Sc$_{3}$CoAg$_{2}$ [Cmmm] / r²SCAN+rVV10 / density of states within about 0.4 eV of the Fermi energy: 0.710 states/eV per atom
Zr3InN2 [P63/mmc], at 16 GPa / PBEsol / density of states within about 0.4 eV of the Fermi energy: 0.463 states/eV per atom
TiWPd$_{2}$Si$_{2}$ [P2$_{1}$/m] / LAK / density of states within about 0.4 eV of the Fermi energy: 0.511 states/eV per atom
ordered ZrI$_{0.5}$Cl$_{0.5}$Br$_{2}$ [Cm] / rev-vdW-DF2 (remark: doubtful: it relaxed to a cell whose proportions differ from the given one's by over 8%) / density of states within about 0.4 eV of the Fermi energy: 0.611 states/eV per atom
Cr2NiAg [P4/mmm] / HSE03 / density of states within about 0.4 eV of the Fermi energy: 0.681 states/eV per atom / largest single-site spin moment (m$_{max}$): 3.540 μ_B
Mn7CuO8 [P4/mmm] / LDA (remark: not the ground state) / density of states within about 0.4 eV of the Fermi energy: 0.391 states/eV per atom / spin polarization ratio near the Fermi energy: 37.85 % / largest single-site spin moment (m$_{max}$): 4.615 μ_B
ordered Sn$_{0.375}$Si$_{0.625}$C [P3m1], at a pressure of 1 GPa / rev-vdW-DF2 / density of states within about 0.4 eV of the Fermi energy: 0.187 states/eV per atom
Cr5B3 [I4/mcm] / r²SCAN+rVV10 / density of states within about 0.4 eV of the Fermi energy: 0.760 states/eV per atom
Ti$_{3}$Co$_{5}$Al$_{4}$ [Pmm2], (010) in-plane biaxial strain of +3% / PBEsol / density of states within about 0.4 eV of the Fermi energy: 0.729 states/eV per atom / spin polarization ratio near the Fermi energy: -6.75 % / largest single-site spin moment (m$_{max}$): 0.397 μ_B / elastic strain energy: 17.22 meV per atom / mean in-plane stress (negative in compression): 6.471 GPa
Zr$_{4}$Co$_{3}$NiSi$_{4}$ [I$\bar{4}$2m], (001) in-plane biaxial strain of +1% / r²SCAN / density of states within about 0.4 eV of the Fermi energy: 0.799 states/eV per atom / spin polarization ratio near the Fermi energy: -47.31 % / largest single-site spin moment (m$_{max}$): 0.826 μ_B
NbMo$_{2}$Pt$_{2}$Ga$_{6}$ [Cm], at the lattice parameters of NbMo$_{2}$Pt$_{2}$Al$_{6}$ / r²SCAN / density of states within about 0.4 eV of the Fermi energy: 0.546 states/eV per atom
Ru13Sn3 [Pm-3m], on the lattice of Fe13Sn3 / r²SCAN / density of states within about 0.4 eV of the Fermi energy: 0.927 states/eV per atom / spin polarization ratio near the Fermi energy: 5.19 % / largest single-site spin moment (m$_{max}$): 1.896 μ_B